crystal  case  method  remark  result
pristine monoclinic HfO2(001)  O atom (bonded to H and C, and to Hf of the surface; donating an H bond to O) of intact adsorbed hexafluoroacetylacetone (enol), adsorption density 0.95 nm⁻²  r²SCAN ΔSCF on r²SCAN+rVV10 geometries  its lab check passed, but had no case like this; the surface is metastable, as it has a lower form; at best metastable, as a reacted form is lower; a bond of the surface opens  O 1s binding energy (referenced to the vacuum level of the adsorbate-free surface, calibrated to one measured line) 538.46 eV; ΔBE(O 1s) vs. the substrate peak 2.41 eV; O 1s XPS shift due to initial-state effects, measured from the substrate's own peak 1.62 eV; core-hole screening contribution to the O 1s BE shift relative to the substrate signal 0.79 eV
hydroxylated α-cristobalite SiO2(101) (single silanols, 4.9 OH/nm²)  O atom (in C2H7O3Si; bonded to H and O; accepting an H bond from O, donating an H bond to O) of the adsorbed product of the step O-SiHMe2* + O3 → O-SiMe2(OOOH)* (earlier: SiH2Me2 binds at O-H and loses H as H2), adsorption density 0.61 nm⁻²  r²SCAN ΔSCF on r²SCAN+rVV10 geometries  its lab check passed, but had no case like this; the product may have lower forms; less sure, as electrons probably drifted into a level that the hole pulls down  O 1s binding energy (referenced to the vacuum level of the adsorbate-free surface, calibrated to one measured line) 539.35 eV; ΔBE(O 1s) vs. the substrate peak 1.38 eV; core-hole screening contribution to the O 1s BE shift relative to the substrate signal -0.10 eV